Simulation summary

## gas-phase reaction BCl2I + HI → BClI2 + HCl
transition-state theory with Eckart tunneling on ωB97M-V//ωB97X-D3(BJ) results
remark: this method missed its lab check on rates
log10 of the reaction efficiency k/k_coll at 100 °C in the high-pressure limit: -18.7
log10 of the reaction efficiency k/k_coll at 200 °C in the high-pressure limit: -15.6
log10 of the reaction efficiency k/k_coll at 300 °C in the high-pressure limit: -13.4
log10 of the reaction efficiency k/k_coll at 400 °C in the high-pressure limit: -11.9

## vapor-phase conversion of WOF4 and Al(C2H5)3 into WO(C2H5)F3 and Al(C2H5)2F by exchange of ligands
transition-state theory with Eckart tunneling on ωB97M-V//ωB97X-D3(BJ) results
remark: not checked against measurements; overstated, as the saddle lies below the reactants
log10 of the reaction efficiency k/k_coll at 100 °C in the high-pressure limit: -1.2
log10 of the reaction efficiency k/k_coll at 200 °C in the high-pressure limit: -2.2
log10 of the reaction efficiency k/k_coll at 300 °C in the high-pressure limit: -2.8
log10 of the reaction efficiency k/k_coll at 400 °C in the high-pressure limit: -3.2

## gas-phase reaction SiH3N(CH3)2 + CH3C(O)OH → SiH3OC(CH3)(O) + HN(CH3)2
transition-state theory with Eckart tunneling on ωB97M-V//ωB97X-D3(BJ) results
remark: this method missed its lab check on rates; overstated, as the saddle lies below the reactants
log10 of the reaction efficiency k/k_coll at 100 °C in the high-pressure limit: -2.9
log10 of the reaction efficiency k/k_coll at 200 °C in the high-pressure limit: -3.6
log10 of the reaction efficiency k/k_coll at 300 °C in the high-pressure limit: -4.1
log10 of the reaction efficiency k/k_coll at 400 °C in the high-pressure limit: -4.3

## vapor-phase conversion of Co(CH2CHCH2)(CO)3 and Al(C2H5)3 into Co(C2H5)(CO)3 and Al(CH2CHCH2)(C2H5)2 by exchange of ligands
transition-state theory with Eckart tunneling on ωB97M-V//ωB97X-D3(BJ) results
remark: not checked against measurements; a lower saddle may exist
log10 of the reaction efficiency k/k_coll at 100 °C in the high-pressure limit: -14.8
log10 of the reaction efficiency k/k_coll at 200 °C in the high-pressure limit: -13.1
log10 of the reaction efficiency k/k_coll at 300 °C in the high-pressure limit: -12.1
log10 of the reaction efficiency k/k_coll at 400 °C in the high-pressure limit: -11.3

## gas-phase abstraction Cu(P(CH3)3)(acac) + O → Cu(CH3C(O)CHC(CH2)O)(P(CH3)3) + OH, acac: acetylacetonate
transition-state theory with Eckart tunneling on ωB97M-V//ωB97X-D3(BJ) results
remark: not checked against measurements; overstated, as the saddle lies below the reactants; the pair may be trapped as a complex
log10 of the reaction efficiency k/k_coll at 100 °C in the high-pressure limit: -0.3
log10 of the reaction efficiency k/k_coll at 200 °C in the high-pressure limit: -1.0
log10 of the reaction efficiency k/k_coll at 300 °C in the high-pressure limit: -1.5
log10 of the reaction efficiency k/k_coll at 400 °C in the high-pressure limit: -1.9

## vapor-phase SiHCl insertion into a bond of GeCl4 producing GeCl3SiHCl2
transition-state theory with Eckart tunneling on ωB97M-V//ωB97X-D3(BJ) results
remark: this method missed its lab check on rates; may be far slower at low pressure
log10 of the reaction efficiency k/k_coll at 100 °C in the high-pressure limit: -5.7
log10 of the reaction efficiency k/k_coll at 200 °C in the high-pressure limit: -5.5
log10 of the reaction efficiency k/k_coll at 300 °C in the high-pressure limit: -5.4
log10 of the reaction efficiency k/k_coll at 400 °C in the high-pressure limit: -5.3

## the gas-phase abstraction WH2Cp2 + F → WHCp2 + HF
transition-state theory with Eckart tunneling on ωB97M-V//ωB97X-D3(BJ) results
remark: not checked against measurements; in ωB97M-V at 300 °C it's limited by collisions, so only an upper bound; overstated, as the saddle lies below the reactants; strong spin-orbit coupling is left out
log10 of the reaction efficiency k/k_coll at 100 °C in the high-pressure limit: 0.0
log10 of the reaction efficiency k/k_coll at 200 °C in the high-pressure limit: 0.0
log10 of the reaction efficiency k/k_coll at 300 °C in the high-pressure limit: 0.0
log10 of the reaction efficiency k/k_coll at 400 °C in the high-pressure limit: 0.0

## gas-phase reaction SiF2(CH3)2 + HF → SiF3CH3 + CH4
transition-state theory with Eckart tunneling on ωB97M-V//ωB97X-D3(BJ) results
remark: this method missed its lab check on rates
log10 of the reaction efficiency k/k_coll at 100 °C in the high-pressure limit: -22.6
log10 of the reaction efficiency k/k_coll at 200 °C in the high-pressure limit: -18.8
log10 of the reaction efficiency k/k_coll at 300 °C in the high-pressure limit: -16.2
log10 of the reaction efficiency k/k_coll at 400 °C in the high-pressure limit: -14.4

## gas-phase reaction GeH4 + CH3CH2OH → GeH3OCH2CH3 + H2
transition-state theory with Eckart tunneling on ωB97M-V//ωB97X-D3(BJ) results
remark: this method missed its lab check on rates
log10 of the reaction efficiency k/k_coll at 100 °C in the high-pressure limit: -27.9
log10 of the reaction efficiency k/k_coll at 200 °C in the high-pressure limit: -22.9
log10 of the reaction efficiency k/k_coll at 300 °C in the high-pressure limit: -19.6
log10 of the reaction efficiency k/k_coll at 400 °C in the high-pressure limit: -17.2

## gas-phase abstraction Mo(PhEt)2 + CH3 → Mo(cyclo[C(CH2CH2)CHCHCHCHCH])(PhEt) + CH4, PhEt: ethylbenzene
transition-state theory with Eckart tunneling on ωB97M-V//ωB97X-D3(BJ) results
remark: not checked against measurements
log10 of the reaction efficiency k/k_coll at 100 °C in the high-pressure limit: -9.9
log10 of the reaction efficiency k/k_coll at 200 °C in the high-pressure limit: -8.8
log10 of the reaction efficiency k/k_coll at 300 °C in the high-pressure limit: -7.9
log10 of the reaction efficiency k/k_coll at 400 °C in the high-pressure limit: -7.3

## gas-phase reaction SnCl2 + PH3 → Sn(PH2)Cl + HCl
transition-state theory with Eckart tunneling on ωB97M-V//ωB97X-D3(BJ) results
remark: this method missed its lab check on rates
log10 of the reaction efficiency k/k_coll at 100 °C in the high-pressure limit: -16.6
log10 of the reaction efficiency k/k_coll at 200 °C in the high-pressure limit: -13.9
log10 of the reaction efficiency k/k_coll at 300 °C in the high-pressure limit: -12.1
log10 of the reaction efficiency k/k_coll at 400 °C in the high-pressure limit: -10.8

## gas-phase reaction MoO2F2 + H2O2 → MoO2(OOH)F + HF
transition-state theory with Eckart tunneling on ωB97M-V//ωB97X-D3(BJ) results
remark: this method missed its lab check on rates
log10 of the reaction efficiency k/k_coll at 100 °C in the high-pressure limit: -9.2
log10 of the reaction efficiency k/k_coll at 200 °C in the high-pressure limit: -8.4
log10 of the reaction efficiency k/k_coll at 300 °C in the high-pressure limit: -7.9
log10 of the reaction efficiency k/k_coll at 400 °C in the high-pressure limit: -7.5

## the gas-phase reaction Ru(C2H5)Cp(CO)2 + SiH3OH → Ru(OSiH3)Cp(CO)2 + C2H6, second reactant: a molecular model of a lone silanol, in its smallest model; surface modeled: silica
transition-state theory with Eckart tunneling on ωB97M-V//ωB97X-D3(BJ) results
remark: not checked against measurements
log10 of the reaction efficiency k/k_coll at 100 °C in the high-pressure limit: -26.5
log10 of the reaction efficiency k/k_coll at 200 °C in the high-pressure limit: -22.1
log10 of the reaction efficiency k/k_coll at 300 °C in the high-pressure limit: -19.2
log10 of the reaction efficiency k/k_coll at 400 °C in the high-pressure limit: -17.2

## gas-phase ligand exchange MoO2(acac)2 + SiH2Cl2 → MoO2(acac)Cl + SiH2ClOC(CH3)(CHC(CH3)(O)), acac: acetylacetonate
transition-state theory with Eckart tunneling on ωB97M-V//ωB97X-D3(BJ) results
remark: not checked against measurements; part of the path wasn't followed, so the barrier may be higher
log10 of the reaction efficiency k/k_coll at 100 °C in the high-pressure limit: -18.4
log10 of the reaction efficiency k/k_coll at 200 °C in the high-pressure limit: -15.9
log10 of the reaction efficiency k/k_coll at 300 °C in the high-pressure limit: -14.3
log10 of the reaction efficiency k/k_coll at 400 °C in the high-pressure limit: -13.1

## gas-phase reaction MoO2Cl2 + HBr → MoO2BrCl + HCl
transition-state theory with Eckart tunneling on ωB97M-V//ωB97X-D3(BJ) results
remark: this method missed its lab check on rates
log10 of the reaction efficiency k/k_coll at 100 °C in the high-pressure limit: -12.0
log10 of the reaction efficiency k/k_coll at 200 °C in the high-pressure limit: -10.3
log10 of the reaction efficiency k/k_coll at 300 °C in the high-pressure limit: -9.2
log10 of the reaction efficiency k/k_coll at 400 °C in the high-pressure limit: -8.4

## vapor-phase conversion of RuOF4 and SiCl4 into RuOClF3 and SiCl3F by exchange of ligands
transition-state theory with Eckart tunneling on ωB97M-V//ωB97X-D3(BJ) results
remark: not checked against measurements
log10 of the reaction efficiency k/k_coll at 100 °C in the high-pressure limit: -13.5
log10 of the reaction efficiency k/k_coll at 200 °C in the high-pressure limit: -11.8
log10 of the reaction efficiency k/k_coll at 300 °C in the high-pressure limit: -10.7
log10 of the reaction efficiency k/k_coll at 400 °C in the high-pressure limit: -9.8

## the gas-phase ligand exchange Ga(C2H5)3 + GeH4 → GaH(C2H5)2 + GeH3CH2CH3
transition-state theory with Eckart tunneling on ωB97M-V//ωB97X-D3(BJ) results
remark: not checked against measurements
log10 of the reaction efficiency k/k_coll at 100 °C in the high-pressure limit: -23.3
log10 of the reaction efficiency k/k_coll at 200 °C in the high-pressure limit: -19.4
log10 of the reaction efficiency k/k_coll at 300 °C in the high-pressure limit: -16.8
log10 of the reaction efficiency k/k_coll at 400 °C in the high-pressure limit: -14.9